DFT results

We ran r2SCAN meta-GGA on the (11-21) facet of fluoborite (Mg3BO3F3) and found that its γ_surf is 1.04 J m⁻².
When Rb2AgScF6 (rubidium silver scandium fluoride) (Fm-3m, no. 225) (gap: HSE06, wavelength: 193, thickness: 500) is calculated with an independent-particle absorption spectrum (r2SCAN, shifted to HSE06's gap), the calculated blueshift of the optical absorption onset from the electronic band gap is 0.96 eV, the refractive index at 193 nm is 1.66 and the optical birefringence at 193 nm is 0.000.
When intermetallic Th3Au (Cmcm, no. 63) is calculated with the Boltzmann equation for a metal (on r2SCAN's electron-phonon coupling, with PBEsol's spin-orbit correction), the r2SCAN electron mean free path at 300 K, including any spin-orbit correction is 3.0 nm, the phonon-limited electrical resistivity at 300 K is 62.82 micro-ohm cm, the electrical resistivity of a square nanowire 8 nm wide at 300 K (r2SCAN, with any SOC correction) is 53.7 micro-ohm cm, the r2SCAN Drude scattering time τ of electrons at 300 K, including any SOC correction is 7.2 fs, the ρ_max/ρ_min over directions (r2SCAN, SOC-corrected where applicable) is 2.18 and the r2SCAN electron-phonon resistivity at 300 K in the lowest-resistivity direction, including any SOC correction is 41.68 micro-ohm cm.
We ran r2SCAN meta-GGA on the (001) facet of sodium dititanate (Na2Ti2O5) (C2/m, no. 12) and found that its γ_surf is 0.44 J m⁻².
When ZrSi2O6 (C2/c) (wavelength: 248, thickness: 2000, diameter: 50, bias: 3, gap: HSE06, bands: semilocal, hole mobility: 70) is calculated with a photodiode's simulation (drift-diffusion from r2SCAN and HSE06, with an input set by hand) (remark: with an input set by hand), the quantum efficiency at a wavelength of 248 nm is 0.00 % and the bandwidth-efficiency product (BEP) is 0.00 GHz.
We ran r2SCAN+rVV10, from the Fermi surface on TiAsTe (Immm, no. 71) and found that its mean plasma frequency is 1.57 eV.
When bcc Fe (Im-3m) is calculated with r2SCAN, with independent particles, the imaginary part of the film's refractive index at 193 nm is 1.54 and the film refractive index at 193 nm is 0.81.
When the (10-10) facet of Ba3BO3P (P63/mmc, no. 194) is calculated with r2SCAN+rVV10, the γ_surf is 0.86 J m⁻².
We ran r2SCAN+rVV10 on the (101) facet of Zn5TeSe4 (I-4m2, no. 119) and found that its γ_surf is 0.59 J m⁻².
When CaRuO4 (calcium ruthenium oxide) (P-1, no. 2) is calculated with r2SCAN meta-GGA, the K_0 is 84 GPa.
When spinel magnesium chromite is calculated with Boltzmann equation in the hybrid HSE06 (remark: without scattering by spins), the κ_L anisotropy (max/min) at 300 K from the HSE06 phonon BTE is 1.00, the lattice thermal conductivity along the least conductive direction at 300 K (BTE, HSE06) is 60.43 W m⁻¹ K⁻¹ and the average lattice thermal conductivity at 300 K from the Boltzmann transport equation (HSE06) is 60.43 W m⁻¹ K⁻¹.
We ran r2SCAN meta-GGA on intermetallic HoPt (Pnma, no. 62) and found that its cell volume per atom is 21.5 Å3/atom.
We ran r2SCAN0, of the electrons alone, at long wavelengths on LiDyO2 (lithium dysprosium oxide) (Pnma, no. 62) and found that its optical birefringence is 0.094 and its refractive index n is 1.804.
We ran r2SCAN meta-GGA on the (010) surface of Zr6ON2 (Pnnm) and found that its E_vac − E_F is 3.30 eV.
We ran r2SCAN meta-GGA on ZrHfCO (R3m, no. 160) and found that its enthalpy of formation is -1.95 eV/atom.
We ran r2SCAN meta-GGA on the (231) surface of Na2ZnS2 (Ibam) (remark: perhaps lowered by a distortion) and found that its γ_surf is 0.42 J m⁻².